First-principles data

DFT-r2SCAN gives an O atom (of a hydroxyl; neighbours Ga at 2.02 Å (which has 5 O), In at 2.18 Å (5 O); H at 1.002 Å; 1.0 Å from the defect) at interstitial H (charge -1; as a hydroxyl; nearest metals Ga at 2.5 Å, In at 2.6 Å, In at 2.9 Å, Ga at 2.9 Å and In at 3.0 Å) in amorphous InGaZnO4 of low density (5.24 g/cm³) (remark: such values missed their lab check; a learned potential made the glass; metals trap two of the electrons, and in HSE06 such forms are almost never as stable as charge +1; includes a lasting rearrangement of the glass; the sign means little, as η is near 1) a ¹⁷O C_Q of -4.16 MHz and an asymmetry parameter η of the electric field gradient tensor of 0.99.